First-principles data

| crystal | system | method | remark | result |
|---|---|---|---|---|
| CH3OH* → CH2OH* + H* on Ir(111) with 2.5 Me-amd per nm² | 1.61 nm² cell, Me-amd: N,N'-dimethylacetamidinate | optB88-vdW//rev-vdW-DF2 | not checked against measurements | Δ_rE for separately adsorbed species 0.06 eV |
| the reaction Zr(C2H4)Br3* → ZrBr3* + C2H4* on Al-terminated D023-ZrAl3(110) | - | RPBE//rev-vdW-DF2 | this method puts whole depositions too far uphill | Δ_rE for separately adsorbed species 0.28 eV |
| bare α-Al2O3(0001) | reaction SiH2(NHtBu)2 → SiH2(NHtBu)* + NHtBu* (dissociative adsorption), 1.37 nm² cell | r2SCAN+rVV10 | not checked against measurements | reaction energy from the separated reactants to the product, at the best site found -3.01 eV |
| TiSi2(131) surface step SiBr2I(ad) → SiBrI(ad) + Br(ad) (Strukturbericht C54, Si/Ti-terminated, cell edges a < b < c) | - | optB88-vdW//rev-vdW-DF2 | not checked against measurements; a bond is so stretched that an adsorbate may be little more than its pieces | Δ_rE for separately adsorbed species -1.20 eV |
| reaction of adsorbed N2H4 with adsorbed I to give adsorbed NH2NH and adsorbed HI on Mo(321) pre-covered with 5.4 I atoms per nm² | 1.11 nm² cell | rev-vdW-DF2 | not checked against measurements; the layer rearranges into a higher form than its reference, and a lower one may exist | Δ_rE for separately adsorbed species 1.06 eV |
| the reaction Hf(cyclo[C(CH2)CHCHCHCH])* → Hf* + cyclo[C(CH2)CHCHCHCH]* on Si-terminated HfSi(210) (axes b < c < a) | - | optB88-vdW//rev-vdW-DF2 | this method puts whole depositions too far uphill | Δ_rE for separately adsorbed species 1.71 eV |
| reaction Cu(Me-amd)* + H* → Cu* + HMe-amd* on Al/Cu-terminated θ-CuAl2(101) | HMe-amd: N,N'-dimethylacetamidine, Me-amd: N,N'-dimethylacetamidinate | optB88-vdW//rev-vdW-DF2 | this method puts whole depositions too far uphill | Δ_rE for separately adsorbed species 0.58 eV |
| Ta(CH3)(NH)Cl* → Ta(NH)Cl* + CH3* on the N-terminated ε-TaN(10-11) surface | - | r2SCAN+rVV10//rev-vdW-DF2 | this method puts whole depositions too far uphill | Δ_rE for separately adsorbed species 0.26 eV |
| *MoOI → *MoI + *O on Mo5Si3(110) (Si-terminated) | - | RPBE//rev-vdW-DF2 | this method puts whole depositions too far uphill | Δ_rE for separately adsorbed species -0.10 eV |
| the reaction Rh(acac)(CO)2* + O* → Rh(CH3C(O)CHC(CH2)O)(CO)2* + OH* on Rh(100) | acac: acetylacetonate | optB88-vdW//rev-vdW-DF2 | this method puts whole depositions too far uphill | Δ_rE for separately adsorbed species -0.14 eV |
| reaction Ni(iPr-amd)* → Ni(CH3CH(CH3)NC(CH3)NC(CH3)CH3)* + H* on Al-terminated NiAl(100) | iPr-amd: N,N'-diisopropylacetamidinate | rev-vdW-DF2 | this method puts whole depositions too far uphill | Δ_rE for separately adsorbed species -0.19 eV |
| reaction Hf(HN(CH3)2)(N(CH3)2)3N* → Hf(N(CH3)2)3N* + HN(CH3)2* on Hf/N-terminated HfN(100) | - | rev-vdW-DF2 | this method puts whole depositions too far uphill | Δ_rE for separately adsorbed species -0.34 eV |
| Cl loss from NiCl2* to give NiCl* and Cl* on the Si-terminated (111) facet of NiSi2 already carrying 7.8 H adatoms per nm² | 1.15 nm² cell | RPBE//rev-vdW-DF2 | this method puts whole depositions too far uphill; the layer rearranges into a higher form than its reference, and a lower one may exist; it may split as it lands; an adsorbed state may be short-lived | Δ_rE for separately adsorbed species -0.30 eV |
| β-Si3N4(0001) terminated with 6.0 NH2 and 6.0 NH groups per nm² | reaction N-SiH2I* + NH2 → N-SiH2(NH2)* + I (ligand's substitution by a radical; following N-H* + SiH2I2 → N-SiH2I* + HI; the grafted Si is bonded to one NH of the surface), 1.50 nm² cell | rev-vdW-DF2//r2SCAN+rVV10 | not checked against measurements; the products apart lie too high, without the free I atom's spin-orbit coupling | final-state energy with the by-product desorbed, referenced to the isolated reactants -0.98 eV; energy cost of releasing the product molecule from the surface into the gas phase 0.53 eV |
| Ge(111) surface with each topmost Ge atom bonded to one H atom | etch step (*Ge)GeF3 + HF(g) + HF(g) → *GeH + GeF4(g) + HF(g) (HF breaking the last Ge-Ge back bond, with a second HF as the proton's relay; once the site has reacted with 2 HF), 1.25 nm² cell | rev-vdW-DF2//r2SCAN+rVV10 | not checked against measurements; may include the relief of strain in an etched pit; other bonds change too | energy of the adsorbed products relative to the separated reactants 0.80 eV |
| reaction CH3* → CH2* + H* on Si-terminated CoSi2(111) precovered with 5.4 CH3 per nm² | 1.12 nm² cell | rev-vdW-DF2 | not checked against measurements; the surface itself rearranges; the layer rearranges into a lower form than its reference | Δ_rE for separately adsorbed species 0.52 eV |
| the reaction Al(C2H5)2(Cp)* → Al(C2H5)2* + (Cp)* on Al-terminated Ni2Al3(10-11) | - | RPBE//rev-vdW-DF2 | this method puts whole depositions too far uphill; an adsorbate's ring lies on the surface, and has nearly left its metal | Δ_rE for separately adsorbed species -0.59 eV |
| (2×2) N-adatom reconstruction of AlN(0001) (otherwise H-covered) | reaction SiH3* + H* → SiH4(g) (recombinative desorption) at an adatom and the nearest rest atom (N-SiH3 and Al-H), 1.00 nm² cell | rev-vdW-DF2//r2SCAN+rVV10 | not checked against measurements | reaction energy including product desorption 3.25 eV; ΔE_rxn (adsorbed products, before desorption) 2.72 eV; E_des (product) 0.53 eV |
| otherwise clean Si(001)-2×1 under −1.5% in-plane strain | reaction SiH2Cl* → SiH2* + Cl* (decomposition of an adsorbed fragment; the group's Cl moves to a surface Si atom that is three or more bonds from its site, and its Si atom bonds to a surface Si atom that is two bonds from its site) at the two atoms of one dimer (Si-SiH2Cl and Si-Cl), 2.29 nm² cell | RPBE//r2SCAN+rVV10 | not checked against measurements; a state with two lone dangling bonds may have a lower, spin-polarized form; the reference surface relaxed to a lower form | reaction energy ΔE -0.19 eV |
| amorphous LaAlO3 network | reaction Al-O + H2O → Al-OH + H-O of one molecule with one Al-O bond, at one 1.76 Å bond picked for a low transition state and for a low product, with the attacked Al bonded to 4 O, and the leaving O to 2 Al and 1 La at angles of 95° and 121° to the bond | rev-vdW-DF2 on r2SCAN+rVV10 geometries | the same calculation in r2SCAN+rVV10 missed its lab check on reaction energies; a learned potential made the glass; other bonds change too; the search is unsure in glasses with a metal; the attacked bond doesn't fully break; the energy may include a settling of the glass | energy of the product minus that of the free molecule plus the empty glass -1.32 eV |
| clean strained-Si (001) surface (2×1, −1.5% in-plane strain) | reaction Sb (adatom) + Si (top layer) → Sb (top layer) + Si (adatom) (an adatom's exchange into the top layer), 2.29 nm² cell | HSE06-D3(BJ)//r2SCAN+rVV10 | not checked against measurements | reaction energy ΔE -0.33 eV |
| reaction acac* → CH3C(CH)O* + CH3CO* on Al/Cu-terminated η2-CuAl(001) (axes b < c < a) | acac: acetylacetonate | RPBE//rev-vdW-DF2 | not checked against measurements | Δ_rE for separately adsorbed species 0.03 eV |
| surface reaction SiFCH3(a) → CH3(a) + SiF(a) on ZrSi2(021) terminated by Si (cell with c < a < b) | - | rev-vdW-DF2 | not checked against measurements | Δ_rE for separately adsorbed species -0.55 eV |
| SiF(CH3)2(ads) → Si(CH3)2(ads) + F(ads) on the Pt(111) surface | - | rev-vdW-DF2 | not checked against measurements | Δ_rE for separately adsorbed species 1.46 eV |
| a-Si2N2O slab carrying 1.7 NH2, 3.4 OH and 3.4 NH per nm² of surface | etch step (*N)(*O)2Si(NH2) + HF(g) + H2O(g) → (*O)2SiF(NH2) + *NH + H2O(g) (HF breaking the Si-N back bond, with H2O as the proton's relay), at the Si that starts bonded to O at 1.63, O at 1.64, N at 1.71 and N at 1.72 Å, whose 1.72 Å bond breaks, 1.18 nm² cell | HSE06-D3(BJ)//r2SCAN+rVV10 | not checked against measurements; its edge-sharing tetrahedra may be unusually reactive; one patch of a glass that a learned potential made; one site of one small amorphous model; the surface is metastable, as it has a lower form | ΣE(isolated products) − ΣE(isolated reactants) -0.52 eV; energy of the adsorbed products relative to the separated reactants -1.08 eV; energy required to desorb the volatile reaction product 0.55 eV |
| SiH2I2* → SiH2I* + I* on Si-terminated TaSi2(10-12) with 11.8 Si/nm² preadsorbed | 1.53 nm² cell | rev-vdW-DF2 | not checked against measurements | Δ_rE for separately adsorbed species -1.20 eV |
| α-cristobalite SiO2(101) with 4.9 single silanols per nm² | etch step (*NH)3SiF + HF(g) + HF(g) → (*NH)2SiF2 + *NH2 + HF(g) (HF breaking the Si-N back bond, with a second HF as the proton's relay; NH in place of three of the site's O neighbours), 1.63 nm² cell | rev-vdW-DF2//r2SCAN+rVV10 | not checked against measurements | energy change of reaction, separated reactants to products after desorption -0.33 eV; ΔE (separated reactants → separated products, best site) -0.62 eV; reaction energy before product desorption, relative to the separated reactants -0.84 eV |
| RuH2(PF3)2(a) → RuH2(PF3)(a) + PF3(a), RuAl(110), Al/Ru termination | - | optB88-vdW//rev-vdW-DF2 | this method puts whole depositions too far uphill; a bond is so stretched that an adsorbate may be little more than its pieces; a ligand is bound by another atom than usual | Δ_rE for separately adsorbed species -0.41 eV |
| amorphous SiOCN containing 11 atomic percent hydrogen (modeled as Si40O40N18C10H14) | reaction Si-O + HBr → Si-Br + H-O of one molecule with one Si-O bond, mean over 3 typical bonds | r2SCAN on r2SCAN+rVV10 geometries | the same calculation in r2SCAN+rVV10 missed its lab check on reaction energies; the glass is a bond-switching model; many such bonds gave no path; at some sites the attacked bond doesn't fully break | energy of the product minus that of the free molecule plus the empty glass 1.96 eV |
| otherwise clean GaAs(110) under −1.5% in-plane strain | reaction CH3* + H* → CH4(g) (recombinative desorption) at two bonded surface atoms (Ga-CH3 and As-H), 1.31 nm² cell | rev-vdW-DF2//r2SCAN+rVV10 | not checked against measurements | reaction energy including product desorption -0.33 eV; ΔE_rxn (adsorbed products, before desorption) -0.46 eV; E_des (product) 0.13 eV |
| Si0.5Ge0.5(100) 2×1 with a single Cl bonded to each dimer atom | etch step (*Si)GeCl3 + Cl(g) → *Si• + GeCl4(g) (Cl• breaking the last Ge-Si back bond, from the Ge side; once the site has reacted with 2 Cl2), at a site where one Ge atom starts bonded to Cl at 2.17, Cl at 2.17, Cl at 2.17, Si at 2.52 Å, 1.22 nm² cell | HSE06-D3(BJ)//r2SCAN+rVV10 | not checked against measurements; includes the strain of a crowded layer; its electronic state is in doubt; one random arrangement of the alloy; without the halogen atom's spin-orbit coupling | reaction energy before product desorption, relative to the separated reactants -3.56 eV |
| amorphous In2O3 network | reaction In-O + HBr → In-Br + H-O of one molecule with one In-O bond, mean over 3 typical bonds | r2SCAN on r2SCAN+rVV10 geometries | the same calculation in r2SCAN+rVV10 missed its lab check on reaction energies; a learned potential made the glass; the search is unsure in glasses with a metal; many such bonds gave no path; at some sites the attacked bond doesn't fully break; at some sites the energy may include a settling of the glass; at some sites the gap nearly closes, so one determinant may be unreliable | energy of the product minus that of the free molecule plus the empty glass 1.81 eV |